Computed values

| formula | space group | system | method | result |
|---|---|---|---|---|
| cadmium chloride (CdCl₂) | P4̄m2, no. 115 | ultrathin sheet, 2L | DFT (LDA) | ionization potential 7.65 eV |
| HfTaSi | Fmmm | (110) surface, 6.7 Å film | WC | density of states within about 0.2 eV of the Fermi level 0.961 states/eV per atom |